At the r²SCAN level, CsCuF₃ (No. 140) shows an electron effective mass in the ab plane of 9.4 mₑ and a m_e*[001] of 1.7 mₑ.
According to r²SCAN+U, Cr₂NiO₈Pa (No. 119) has an electron effective mass in the ab plane of 6.5 mₑ and a m_e*[001] of 3.3 mₑ.